Calculated properties

- Ta2Ni contact to Si(001): r2SCAN interface energy 0.33 J/m²
- β-AlGaO3/β-Al1.25Ga0.75O3 on β-Al1.25Ga0.75O3(001): a dielectric-dependent hybrid + SOC electron barrier from the first layer into the second 0.221 eV, theoretical first layer's gap 6.410 eV, theoretical second layer's gap 6.701 eV
- Ca2In on Si(001): r2SCAN with HSE06 band edges (remark: this method failed its lab check) electron barrier 0.23 eV, hole barrier 0.89 eV
- Re contact to GaAs(001): r2SCAN with HSE06 band edges (remark: this method failed a lab check: a barrier's change between two contacts on one III–V crystal; this method failed a lab check: a barrier's change between two nitrides or other such compounds on Si or Ge) electron barrier 0.75 eV, hole barrier 0.47 eV; vs measured: Re on GaAs: Schottky barrier for electrons 0.87 eV (film, 1e+16 carriers per cm³, MOCVD-grown GaAs, metal deposited in UHV, I-V)